First-principles data

In2CuO4 (space group I4_1/amd, No. 141), neutral copper vacancy defect (VCu), 28-atom simulation cell | DFT (PBEsol) | average displacement of first-nearest-neighbor atoms away from the defect site: 0.165 Å | maximum host-atom displacement: 0.173 Å
Zr2Se3S (space group Cm, No. 8) | PBE0@PBE | calculated lowest direct band-gap energy E_dir: 1.555 eV